{"compound": "ordered ZnS0.5Se0.5", "space_group": "P-4m2", "method": "PBEsol", "theoretical bandgap energy [eV]": 1.56}